First-principles data

Cd₅ZnS₅Te in P3m1
functional: Stillinger-Weber (force field)
bulk modulus K: 67 GPa